Calculations on the Va_C (q = 0) defect in WTiCAl in R3m (pure-element reservoirs, 28-atom supercell) with MACE-MPA-0 (machine-learned potential) yield a formation energy of 2.08 eV. With DFT-LDA, we obtain for the Va_Pb (q = 0) defect (next to 4 Si) in Pb₃Si₂C in I-4m2 (pure-element reservoirs, 30-atom supercell) a formation energy of -0.19 eV. Calculations on the Va_Ti (q = 0) defect (next to 6 S) in a sheet of Ti₃S₅Se (pure-element reservoirs, 27-atom supercell) with GGA-PBEsol yield a formation energy of 5.66 eV. Calculations on a neutral O interstitial in ThSiO4 in I41/amd (36-atom cell, from the pure elements) with MACE-MPA-0+D3(BJ) (machine-learned potential) yield a formation energy of 1.51 eV. With GGA-PBE, we obtain for the Va_Ge (q = 0) defect (next to 6 S) in ordered GeS₁.₇₅Se₀.₂₅ in R3m (pure-element reservoirs, 24-atom supercell) (remark: doubtful: it includes the strain energy of another functional's geometry) a formation energy of 4.26 eV. With LAK, we obtain for the Si_C (q = 0) defect (site 3 of 3) in ordered Sn₀.₂Si₀.₈C in I-4m2 (pure-element reservoirs, 50-atom supercell) (remark: doubtful: it includes the strain energy of another functional's geometry) a formation energy of 3.73 eV. With SevenNet-l3i5 (machine-learned potential), we obtain for the Hᵢ (q = 0) defect in tetragonal diplatinum silicide (24-atom supercell, Si-rich conditions) (remark: doubtful) a formation energy of 1.41 eV. With GGA-PBE, we obtain for a neutral Mg vacancy in Mg3Cu3As4 in P-43m (40-atom cell, from the pure elements) a formation energy of 1.13 eV. With LAK, we obtain for the Va_Nb (q = 0) defect (site 2 of 2) in Al₉Nb₃Ti₄ in P4/mmm (pure-element reservoirs, 32-atom supercell) (remark: doubtful: it includes the strain energy of another functional's geometry) a formation energy of 1.94 eV. Calculations on the Liᵢ (q = 0) defect in PbSb2O6-type strontium metaantimonate (pure-element reservoirs, 27-atom supercell) with RPBE (remark: doubtful: it includes the strain energy of another functional's geometry) yield a formation energy of -0.62 eV. Calculations on the Bᵢ (q = 0) defect in PdCoTe₄ in P2/m (biaxially strained by -1.6% in (001) (hexagonal {10-10}), supercell of 24 atoms, referenced to the elemental phases) with r2SCAN meta-GGA (remark: doubtful: it includes the strain energy of another functional's geometry) yield a formation energy of 2.69 eV. Calculations on a neutral Cd vacancy (next to 1 Ag, 1 Au and 6 Li) in Li2AuAgCd4 in R3m (32-atom cell, from the pure elements) with TPSS (remark: doubtful: it includes the strain energy of another functional's geometry) yield a formation energy of 0.92 eV. With PET-OMat-S (machine-learned potential), we obtain for a neutral Cd-on-Zn antisite in CdZnAsCl in R3m (28-atom cell, from the pure elements) a formation energy of 0.28 eV. Calculations on the Va_Hf (q = 0) defect in ordered Ba₀.₅Sr₀.₅HfO₃ in Cmmm (pure-element reservoirs, 30-atom supercell) with r2SCAN+D3(BJ)-ATM (remark: doubtful: it includes the strain energy of another functional's geometry) yield a formation energy of 17.86 eV. Calculations on a neutral O vacancy (site 5 of 6) in Hf3ZrO8 in Amm2 (24-atom cell, from the pure elements) with MACE-MPA-0 (machine-learned potential) yield a formation energy of 5.87 eV. With GGA-PBE, we obtain for a neutral B vacancy in Ni2B in I4/mcm (24-atom cell, B-rich) (remark: doubtful: it includes the strain energy of another functional's geometry) a formation energy of 1.04 eV. Calculations on the Ti_Hf (q = 0) defect in TiHf₂S₆ in P-3m1 (pure-element reservoirs, 36-atom supercell) with DFT-LDA (remark: doubtful: it includes the strain energy of another functional's geometry) yield a formation energy of 0.82 eV. With GGA-PBEsol, we obtain for a neutral P vacancy (site 5 of 5) in In2Ga4P5As in Pm (24-atom cell, from the pure elements) a formation energy of 2.49 eV. With GGA-PBEsol, we obtain for a neutral As vacancy in Ga4SbAs3 in P-43m (32-atom cell, from the pure elements) a formation energy of 2.69 eV. Calculations on the Zn_Mg (q = 0) defect in ordered Mg₀.₅Zn₀.₅O in P-4m2 (pure-element reservoirs, 32-atom supercell) with rev-vdW-DF2 (remark: doubtful: it includes the strain energy of another functional's geometry) yield a formation energy of 2.55 eV. Calculations on the Va_Al (q = 0) defect (site 1 of 2) in ordered Na₀.₅Li₀.₅AlSe₂ in C222₁ (pure-element reservoirs, 32-atom supercell) with r2SCAN+D3(BJ) yield a formation energy of 5.12 eV. With GGA-PBEsol, we obtain for the Va_Ta (q = 0) defect in a sheet of ordered Ta₀.₅Nb₀.₅SSe (pure-element reservoirs, 36-atom supercell) a formation energy of 4.03 eV. Calculations on a neutral Si vacancy in Ge3Si in P3m1 (36-atom cell, Ge-rich) with DFT-LDA (remark: doubtful: it includes the strain energy of another functional's geometry) yield a formation energy of 2.41 eV. With MACE-MPA-0 (machine-learned potential), we obtain for a neutral Al-on-Ge antisite in LaAlGe in I41md (30-atom cell, from the pure elements) a formation energy of 0.61 eV. Calculations on the Alᵢ (q = 0) defect in ordered Ga₀.₅Al₀.₅N in Cm (pure-element reservoirs, 36-atom supercell) with PET-OMat-S (machine-learned potential) yield a formation energy of 6.39 eV. Calculations on the Va_Si (q = 0) defect (site 2 of 2) in 6R-calcium disilicide (24-atom supercell, Si-rich conditions) with MS2 (remark: doubtful: it includes the strain energy of another functional's geometry) yield a formation energy of 2.55 eV. Calculations on the Moᵢ (q = 0) defect in ordered W₀.₅Mo₀.₅S₂ in P-3m1 (pure-element reservoirs, 48-atom supercell) with optB86b-vdW (remark: doubtful: it includes the strain energy of another functional's geometry) yield a formation energy of 2.66 eV. With GGA-PBE, we obtain for the Ta_Li (q = 0) defect in ordered Na₀.₅Li₀.₅TaO₃ in R3 (pure-element reservoirs, 40-atom supercell) a formation energy of 4.12 eV. With DFT-LDA, we obtain for the Tiᵢ (q = 0) defect in ordered Hf₀.₂₅Zr₀.₅Ti₀.₂₅O₂ in I-4 (pure-element reservoirs, 24-atom supercell) (remark: doubtful: it includes the strain energy of another functional's geometry) a formation energy of 0.43 eV. With r2SCAN meta-GGA, we obtain for the Va_O (q = 0) defect (site 2 of 3) in Ti₃NbO₈ in Cmmm (pure-element reservoirs, 24-atom supercell) a formation energy of 6.12 eV. With GGA-PBEsol, we obtain for the Va_Bi (q = 0) defect (next to 1 Se and 5 Te) in a sheet of ordered BiSbSe₀.₅Te₂.₅ (pure-element reservoirs, 20-atom supercell) (remark: doubtful) a formation energy of 1.94 eV. Calculations on the Cuᵢ (q = 0) defect in β-tin(IV) nitride (28-atom supercell, N-rich conditions) with MACE-MPA-0 (machine-learned potential) yield a formation energy of 1.20 eV.